First-principles data

Task: estimate the SevenNet-0 (machine-learned potential) result for SnBiF5 (space group C2/c, monoclinic).
Answer: volume per atom 21 A^3/atom

Q: What does PET-OMAD-S+D3(BJ) (machine-learned potential) give for Al2B3N5 (space group Imm2, orthorhombic) (+2% biaxial strain in the (001) plane)?
A: The volume per atom is 8 A^3/atom.